1. monoclinic zirconia [P2₁/c, monoclinic], Ga atom occupying a Zr lattice site, charge 0, spin 1/2, about C1 symmetry, nucleus: Zr with 7 O at 2.03 to 2.28 Å, 2.28 Å from the atom with the most spin: DD-PBE0 on HSE06 geometries (remark: a lower, rearranged state exists; the sign means little, as η is near 1) quadrupole coupling eQVzz/h of ⁹¹Zr -27.1 MHz